Computed values

N dangling bond (backed by two Si) with O in place of the N near the interface of SiO2 on Si3N4, 0.4 Å into the a-Si₃N₄ from interface 1 by HISS (remark: one site in one model; shallow levels aren't counted) → charge state stable throughout the band gap of amorphous Si₃N₄ 0.00 e